We ran HSE06 on LaZnGa2 [R-3m] and found that its elastic constant C13 is 41.23 GPa, its elastic constant C33 is 105.8 GPa, its elastic constant C44 is 56.70 GPa, its Poisson's ratio (Hill) is 0.230, its isotropic aggregate V_P is 4.438 km s⁻¹ and its S-wave velocity of the polycrystalline material is 2.627 km s⁻¹.
We ran PBEsol on TiSiC2 [P6_3mc] and found that its elastic constant C13 is 129.4 GPa, its elastic constant C33 is 244.0 GPa, its elastic constant C44 is 54.29 GPa, its Poisson's ratio (Hill) is 0.320, its isotropic aggregate V_P is 8.954 km s⁻¹ and its S-wave velocity of the polycrystalline material is 4.605 km s⁻¹.
We ran PBEsol+D4+SOC on RbK4AuSb2 [R-3m] and found that its elastic constant C13 is 5.92 GPa, its elastic constant C33 is 44.88 GPa, its elastic constant C44 is 1.81 GPa and its Poisson's ratio (Hill) is 0.349.
We ran PBEsol on FeIr4 [I4/m] (remark: not the ground state) and found that its elastic constant C13 is 227.3 GPa, its elastic constant C33 is 467.1 GPa, its elastic constant C44 is 243.1 GPa, its maximum local spin moment is 2.376 μB, its Poisson's ratio (Hill) is 0.248 and its isotropic aggregate V_P is 5.355 km s⁻¹.
We ran PBEsol on Al5P4As [R3m] and found that its elastic constant C13 is 45.10 GPa, its elastic constant C33 is 160.9 GPa, its elastic constant C44 is 39.10 GPa, its Poisson's ratio (Hill) is 0.275, its empirically predicted hardness H_V is 6.708 GPa and its isotropic aggregate V_P is 7.347 km s⁻¹.
When Sr2AuAl [R3m] is calculated with PBEsol, the elastic constant C13 is 13.74 GPa, the elastic constant C33 is 21.00 GPa, the elastic constant C44 is 5.83 GPa, the orientationally averaged unscreened plasma frequency is 3.511 eV, the ħω_p,ab is 3.651 eV and the direction-averaged ρλ is 19.31 10⁻¹⁶ Ω m².
We ran PBEsol on Mo2SnC [P-6m2] and found that its elastic constant C13 is 140.1 GPa, its elastic constant C33 is 377.3 GPa, its elastic constant C44 is 115.5 GPa, its orientationally averaged unscreened plasma frequency is 5.578 eV, its ħω_p,ab is 6.099 eV and its free-carrier plasma energy in the c direction is 4.353 eV.
When ZrRuAg2 [I4/mmm] is calculated with PBEsol, the elastic constant C13 is 113.8 GPa, the elastic constant C33 is 220.5 GPa, the elastic constant C44 is 81.94 GPa, the orientationally averaged unscreened plasma frequency is 3.288 eV, the ħω_p,ab is 2.944 eV and the free-carrier plasma energy in the c direction is 3.887 eV.
When NaAlBiH [P6_3mc] is calculated with PBEsol, the elastic constant C13 is 11.11 GPa, the elastic constant C33 is 30.15 GPa, the elastic constant C44 is 12.17 GPa, the Poisson's ratio (Hill) is 0.239, the isotropic aggregate V_P is 3.175 km s⁻¹ and the S-wave velocity of the polycrystalline material is 1.860 km s⁻¹.
When Ga2Al2B3As7 [I-4m2] is calculated with PBEsol, the elastic constant C13 is 60.57 GPa, the elastic constant C33 is 171.4 GPa, the elastic constant C44 is 67.82 GPa, the Poisson's ratio (Hill) is 0.237, the empirically predicted hardness H_V is 8.817 GPa and the isotropic aggregate V_P is 5.936 km s⁻¹.
When Fe6SnGe [P4/mmm] is calculated with PBEsol, the elastic constant C13 is 176.1 GPa, the elastic constant C33 is 223.0 GPa, the elastic constant C44 is 111.8 GPa, the maximum local spin moment is 2.251 μB, the Poisson's ratio (Hill) is 0.346 and the isotropic aggregate V_P is 5.615 km s⁻¹.
We ran PBEsol on FeCo2Sn4 [I4/mmm] and found that its elastic constant C13 is 81.55 GPa, its elastic constant C33 is 177.6 GPa, its elastic constant C44 is 23.27 GPa, its maximum local spin moment is 1.556 μB, its Poisson's ratio (Hill) is 0.371 and its isotropic aggregate V_P is 4.144 km s⁻¹.
We ran PBEsol on SrCa2TeO6 [R-3] and found that its elastic constant C13 is 55.03 GPa, its elastic constant C33 is 168.4 GPa, its elastic constant C44 is 52.62 GPa, its Poisson's ratio (Hill) is 0.276, its isotropic aggregate V_P is 6.236 km s⁻¹ and its S-wave velocity of the polycrystalline material is 3.466 km s⁻¹.
We ran PBEsol on NbRh2Zn [I4/mmm] and found that its elastic constant C13 is 206.2 GPa, its elastic constant C33 is 310.7 GPa, its elastic constant C44 is 106.9 GPa, its orientationally averaged unscreened plasma frequency is 4.928 eV, its ħω_p,ab is 3.199 eV and its free-carrier plasma energy in the c direction is 7.239 eV.
When TiNiGe [P-6m2] is calculated with HSE06, the elastic constant C13 is 108.1 GPa, the elastic constant C33 is 226.0 GPa, the elastic constant C44 is 78.00 GPa, the Poisson's ratio (Hill) is 0.290, the isotropic aggregate V_P is 6.230 km s⁻¹ and the S-wave velocity of the polycrystalline material is 3.388 km s⁻¹.
We ran PBEsol on PtCuZn [I4mm] and found that its elastic constant C13 is 174.5 GPa, its elastic constant C33 is 186.3 GPa, its elastic constant C44 is 109.2 GPa, its orientationally averaged unscreened plasma frequency is 6.618 eV, its ħω_p,ab is 6.344 eV and its free-carrier plasma energy in the c direction is 7.135 eV.